First-principles data

Crystal & Symmetry & Case & Functional & Mean outward shift of the defect site's first shell of neighbours [Å] & Largest shift of a host atom [Å] \\
\hline
tetragonal Ga2FeSe4 & P-42m, #111 & neutral point defect V_Ga, 28-atom cell & PBE & -0.114 & 0.197 \\
trigonal MoWP2Cl2 & P3m1, #156 & neutral point defect V_P (next to 3 Mo), 24-atom cell & PBE+D3(BJ) & -0.006 & 0.116 \\
InGaAl2O6 & R3 & neutral Ga-on-Al antisite (site 2 of 2), 40-atom cell & PBE & 0.060 & 0.073 \\
monoclinic Zn3Cd2MgO6 & Cm, #8 & neutral point defect Cd_Zn (site 1 of 3), 36-atom cell & r2SCAN & 0.182 & 0.199 \\
tetragonal Zr2N & P4_2/mnm, #136 & neutral point defect V_Zr, 24-atom cell & PBEsol & 0.054 & 0.114 \\
monoclinic Ga9InAl2N12 & Cm, #8 & neutral point defect Al_Ga (site 4 of 6), 24-atom cell & PBEsol & -0.046 & 0.053 \\
rhombohedral Ge7SeTe6 & R3, #146 & neutral point defect Se_Te (site 1 of 2), 28-atom cell & r2SCAN & -0.061 & 0.128 \\
monoclinic Bi3SbTe6 & Cm, #8 & neutral point defect Sb_Bi (site 3 of 3), 30-atom cell & PBE+D3(BJ) & -0.055 & 0.078 \\
AgSe & F-43m & neutral Ag-on-Se antisite, 32-atom cell & PBE & 0.354 & 0.354 \\
tetragonal SnTiSr2O6 & I4/m, #87 & neutral point defect V_O (4-fold site), 30-atom cell & PBE & -0.046 & 0.376 \\
monoclinic CoIrSi2 & P2_1, #4 & neutral point defect V_Si (next to 3 Co, 4 Ir and 6 Si), 32-atom cell & PBE & -0.035 & 0.236 \\
monoclinic Ge7Si3 & Cm, #8 & neutral point defect V_Ge (site 7 of 7), 30-atom cell & PBE & -0.405 & 0.482 \\
2H-SiC & - & neutral point defect V_C, 48-atom cell & PBEsol & -0.036 & 0.065 \\
rhombohedral Mn2BiSbO6 & R3, #146 & neutral point defect Sb_Mn (site 2 of 2), 30-atom cell & PBEsol & 0.000 & 0.294 \\
cubic AlCoMn2 & F-43m, #216 & neutral point defect Al_Co, 32-atom cell & r2SCAN & 0.111 & 0.123 \\
tetragonal AgLiO & P-42m, #111 & neutral point defect V_Li, 24-atom cell & PBE & 0.736 & 1.193 \\